Q: What does HSE06 give for the (100) Pd$_{2}$Si$_{2}$Y surface (space group I4/mmm) (film 8.2 angstroms in thickness) (remark: doubtful)?
A: The electronic DOS in a window of about ±0.2 eV centered on the Fermi energy is 0.454 states/eV per atom.

Task: estimate the MS0 result for Ti3MoIr (space group Cmcm).
Answer: electronic DOS in a window of about ±0.2 eV centered on the Fermi energy 1.006 states/eV per atom

Q: What does r²SCAN+rVV10 give for the (001) IrLaO$_{4}$ surface (space group P2$_{1}$/c) (film 7.4 angstroms in thickness)?
A: The electronic DOS in a window of about ±0.2 eV centered on the Fermi energy is 0.538 states/eV per atom.

Q: What does PBEsol give for the (010) Au$_{3}$Sn$_{2}$ surface (space group Fdd2) (film 10.4 angstroms in thickness)?
A: The electronic DOS in a window of about ±0.2 eV centered on the Fermi energy is 0.365 states/eV per atom.

Task: estimate the r²SCAN result for the (100) S$_{4}$SnY$_{5}$ surface (space group I4/m) (film 13.3 angstroms in thickness) (remark: doubtful).
Answer: electronic DOS in a window of about ±0.2 eV centered on the Fermi energy 0.456 states/eV per atom

Task: estimate the LDA result for the (11$\bar{2}$0) Co$_{2}$NiSi$_{4}$Ti$_{2}$ surface (space group P$\bar{3}$m1) (film 3.8 angstroms in thickness).
Answer: electronic DOS in a window of about ±0.2 eV centered on the Fermi energy 0.690 states/eV per atom

Task: estimate the PBEsol result for the (110) AgRh$_{2}$Sc$_{3}$ surface (space group P4/mmm) (film 6.8 angstroms in thickness).
Answer: electronic DOS in a window of about ±0.2 eV centered on the Fermi energy 0.681 states/eV per atom

Q: What does PBEsol give for the (10$\bar{1}$0) Al$_{3}$CrGe$_{2}$La$_{3}$ surface (space group P$\bar{6}$2m) (film 12.4 angstroms in thickness)?
A: The electronic DOS in a window of about ±0.2 eV centered on the Fermi energy is 0.572 states/eV per atom, the spin polarisation of the electronic states near the Fermi level is 1.66 % and the highest spin moment of any atom is 2.737 Bohr magnetons.